DFT results

crystal & space group & case & method & ionization potential (IP) [eV] \\
\hline
(1 1 0) LaNiBi surface & F-43m, no. 216 & 4.7 Å thick film & HSEsol & 3.47 \\